{"compound": "SiC", "space_group": "P63mc", "system": "interstitial O at the Si core of the basal 30° Shockley partial, 4H polytype, Burgers vector 1/3⟨1-100⟩, line along ⟨11-20⟩, glide plane (0001), core structure: glide set, with its core atoms paired along the line, one defect per 12.3 Å of line", "method": "DFT (r2SCAN)", "nearest-neighbor distance of O at the dislocation core, charge state 0 [Å]": 1.57, "Löwdin charge on O at the dislocation core in charge state 0 [e]": -0.85, "distance of the lowest-energy site from the dislocation core centre, charge state 0 [Å]": 0.4, "excess Voronoi volume of its most stable site in the clean dislocation core, for charge state 0 [%]": 3.7}
{"compound": "cubic BAs", "space_group": "F4̄3m", "system": "interstitial O at the core of the 90° Shockley partial dislocation with B core atoms, Burgers vector 1/6⟨112⟩, line along ⟨110⟩, glide plane (111), core structure: glide set, with the double-period reconstruction, one defect per 13.5 Å of line", "method": "DFT (r2SCAN)", "nearest-neighbor distance of O at the dislocation core, charge state 0 [Å]": 1.37, "Löwdin charge on O at the dislocation core in charge state 0 [e]": -0.44, "distance of the lowest-energy site from the dislocation core centre, charge state 0 [Å]": 1.4, "excess Voronoi volume of its most stable site in the clean dislocation core, for charge state 0 [%]": -0.8}